Computed values

formula, symmetry, theory, remark, mixing energy relative to Cu3Ru3Ir2 and Cu3Ru3Nb2 in the P-3m1 structure [meV/atom]
trigonal Cu-Ru-Nb-Ir compound Cu6Ru6NbIr3, #156, DFT-LDA, doubtful: it includes the strain energy of another functional's geometry, 26.93